Crystal & Symmetry & Theory & Remark & Alloy formation enthalpy from the Fm-3m parent compounds Ba$_2$UMnO$_6$ and Ba$_2$UMnS$_6$ [meV atom⁻¹] \\
\hline
Ba2UMnS2O4 & I4/mmm & DFT-HSE06 & doubtful: it includes the strain energy of another functional's geometry & 4.625 \\